Simulation summary

methylated amorphous SiO2 (a model of SiOCH), with 2.8 Si-CH3 and 1.4 OH per nm², C6H6 adsorbed, 1.45 nm² cell / transition-state theory on optB88-vdW//r²SCAN+rVV10 (remark: not checked against measurements; one patch of a glass that a learned potential made; the slab may have a lower form) / Arrhenius activation energy of molecular desorption at 250 °C: 0.64 eV / log10 k_des (k_des in s⁻¹) for desorption of the intact molecule at 150 °C: 7.4 / log10 k_des (k_des in s⁻¹) for desorption of the intact molecule at 250 °C: 8.9 / log10 k_des (k_des in s⁻¹) for desorption of the intact molecule at 350 °C: 9.8 / log10 k_des (k_des in s⁻¹) for desorption of the intact molecule at 450 °C: 10.5